Calculated properties

| Formula | System | Theory | Remark | Result |
|---|---|---|---|---|
| SnO2 (P42/mnm) doped on the Sn site at an atomic ratio P/(P+Sn) of 4.17% (1.1×10²¹ cm⁻³) | periodic array of neutral dopants, at the undoped r2SCAN lattice, no spin-orbit coupling | DFT-r2SCAN | the same calculation in HSE06 missed its lab check | optical effective mass along the c axis (undoped host, rigid bands, same electron concentration) 0.356 m_e; free-carrier optical mass for light polarized perpendicular to c (rigid-band host, equal electron concentration) 0.435 m_e |
| crystalline Si3Ge (P-4m2) with 2.5×10²⁰ cm⁻³ of Al impurities at 0.694% Si-site occupancy | ordered alloy, periodic array of neutral dopants, site beside 2 Si and 2 Ge, at the undoped r2SCAN lattice, site symmetry mm2, no spin-orbit coupling | DFT-r2SCAN | the same calculation in HSE06 missed its lab check; another form is close in energy, and other methods may prefer it | rigid-band optical effective mass of the undoped host along the c axis at the same hole density 0.314 m_e; optical mass for E ⊥ c in the rigid-band model of the undoped crystal at matched hole density 0.319 m_e |